DFT results

Formula & System & Theory & Remark & Result \\
\hline
gaseous tris(dimethylamino)phosphine (P(NMe2)3) & P atom (bonded to 3 N), isolated gas-phase molecule & HSE06 ΔSCF on r²SCAN+rVV10 geometries & - & core-level P 2p3/2 binding energy (from the vacuum level, calibrated to one measured line) 136.49 eV; core-level P 2p3/2 binding-energy shift (relative to P bonded to 3 H in gaseous PH3) -0.55 eV \\
(0001) face of ruthenium with 25% of its hcp hollows filled by oxygen in a 2×2 superstructure & P atom (bonded to 3 H, and to Ru of the surface) of intact adsorbed PH3, 0.99 nm⁻² coverage & RPBE ΔSCF on r²SCAN+rVV10 geometries & its lab check passed, but had no case like this; at best metastable, as a reacted form is lower & core-level P 2p3/2 binding energy (from the Fermi level, calibrated to one measured line) 130.52 eV \\
gaseous phosphorus trichloride (PCl3) & P atom (bonded to 3 Cl), isolated molecule & r²SCAN ΔSCF on r²SCAN+rVV10 geometries & - & core-level P 2p3/2 binding energy (from the vacuum level, calibrated to one measured line) 139.86 eV; core-level P 2p3/2 binding-energy shift (relative to P bonded to 3 H in gaseous PH3) 2.82 eV; initial-state part of the P 2p3/2 shift (relative to P bonded to 3 H in gaseous PH3) 3.50 eV; final-state (screening) part of the P 2p3/2 shift (relative to P bonded to 3 H in gaseous PH3) -0.68 eV \\
HfO$_2$/SiO$_2$ bilayer on (001) silicon & added P atom (bonded to 1 O at 1.66 Å and 2 Si at 2.27 to 2.29 Å; 0.5 Å into the Si from the Si/SiO2 interface at the channel's upper face) at a Si dangling bond (backed by two Si and one O) with P in place of the Si (charge 0; 0.5 Å into the Si from the Si/SiO2 interface at the channel's upper face) in a stack & HSE06 ΔSCF & atoms' shifts narrowly missed their lab check; one small model of the interface & core-level P 2p3/2 binding energy (from the valence band maximum of Si, calibrated to one measured line) 129.52 eV \\
hydroxylated α-cristobalite SiO$_2$(101) (single silanols, 4.9 OH/nm²) & P atom (bonded to 5 F, and to O of the surface) of intact adsorbed PF5, 0.61 nm⁻² coverage & PBEsol ΔSCF on r²SCAN+rVV10 geometries & its lab check passed, but had no case like this; at best metastable, as a reacted form is lower & core-level P 2p3/2 binding energy (from the vacuum level of the adsorbate-free surface, calibrated to one measured line) 142.10 eV \\
Al$_2$O$_3$ (amorphous, 7.2 surface OH per nm²) & P atom (bonded to 3 H, and to Al of the surface) of intact adsorbed PH3, 0.90 nm⁻² coverage & HSE06 ΔSCF on r²SCAN+rVV10 geometries & its lab check passed, but had no case like this; one small patch, and a learned potential made the glass; the surface is metastable, as it has a lower form & core-level P 2p3/2 binding energy (from the vacuum level of the adsorbate-free surface, calibrated to one measured line) 137.18 eV \\
clean Cu(111) & P atom (bonded to 3 H, and to Cu of the surface) of intact adsorbed PH3, 1.14 nm⁻² coverage & RPBE ΔSCF on r²SCAN+rVV10 geometries & its lab check passed, but had no case like this & core-level P 2p3/2 binding energy (from the Fermi level, calibrated to one measured line) 130.98 eV \\